DFT results

| formula | theory | remark | thermochemical threshold energy at 0 K [eV] |
|---|---|---|---|
| the gas-phase dissociative ionization e⁻ + SnEtCl → SnEt + Cl⁺ + 2 e⁻ | B2GP-PLYP-D3(BJ)//ωB97X-D3(BJ) | not checked against measurements | 16.86 |